| formula | symmetry | case | method | remark | result |
|---|---|---|---|---|---|
| HgZr₅Sb₃ | P6₃/mcm, No. 193 | - | r2SCAN | - | energy given off on taking up H2 0.98 eV per molecule; mass that the first step takes up as H2 0.39 % |
| PtLaSb | P6₃mc, No. 186 | species: H2 | r2SCAN | - | energy given off on taking up H2 0.51 eV per molecule; mass that the first step takes up as H2 0.22 % |
| Bi₂CoZr₆ | P6̄2m, No. 189 | - | r2SCAN | - | energy given off on taking up H2 1.62 eV per molecule; mass that the first step takes up as H2 0.46 % |
| Al₂FeZr₆ | P6̄2m, No. 189 | - | r2SCAN | the crystal is unstable | energy given off on taking up H2 2.15 eV per molecule |
| IrRhO₄ | P2₁/c, No. 14 | species: H2 | r2SCAN | - | energy given off on taking up H2 2.11 eV per molecule; mass that the first step takes up as H2 0.28 % |